Computed values

CeO14Zr6 (Pmm2) by r²SCAN+rVV10 → bulk modulus B0 189 GPa
KAu2Bi4 (P42/mnm) by r²SCAN+rVV10 → bulk modulus B0 55 GPa
AuCaCd (Pnma) by r2SCAN meta-GGA → bulk modulus B0 61 GPa
Ga4Gd2RuSn2 (I4/mmm) by r2SCAN meta-GGA → bulk modulus B0 80 GPa
IrO5V (Pnma) by r²SCAN+U → bulk modulus B0 101 GPa
C6NbZr5 (C2/m) by r2SCAN meta-GGA → bulk modulus B0 244 GPa
AlB4Ca (Cmmm) by r2SCAN meta-GGA → bulk modulus B0 163 GPa
Sc3Se (P-6m2) by r2SCAN meta-GGA → bulk modulus B0 66 GPa
Sc2Te (Pnma) by r²SCAN+rVV10 → bulk modulus B0 75 GPa
O8Sr3Ta2 (C2/c) by r2SCAN meta-GGA → bulk modulus B0 95 GPa
Ce2O6Zr (P-3m1) by r2SCAN meta-GGA → bulk modulus B0 207 GPa
Ca3MgTe4 (R-3m) by r2SCAN meta-GGA → bulk modulus B0 42 GPa
C3In2Ti5 (R-3m) by r2SCAN meta-GGA → bulk modulus B0 151 GPa
In2Si2O7 (C2/m) by r²SCAN+rVV10 → bulk modulus B0 173 GPa
Ba2O24Ti11 (P1) by r2SCAN meta-GGA → bulk modulus B0 128 GPa
InLiO4Si olivine by r2SCAN meta-GGA → bulk modulus B0 112 GPa